Simulation summary

crystal, symmetry, system, theory, remark, result
C, Fd-3m, "Mo on C's site, neutral, 2 unpaired electrons", r2SCAN meta-GGA, -, diagonal element of the isotropic on-site force-constant matrix of Mo 42.2 eV/Å²
4H-silicon carbide, -, "Mo at the Si position, 4H polytype, quasi-cubic (k) Si site, neutral, 2 unpaired electrons", HSE06 hybrid DFT, "from a small supercell, whose images affect the defect strongly", on-site IFC of Mo (softest axis) 17.7 eV/Å²; on-site IFC of Mo (intermediate axis) 25.1 eV/Å²; on-site force constant of Mo along the stiffest direction 25.1 eV/Å²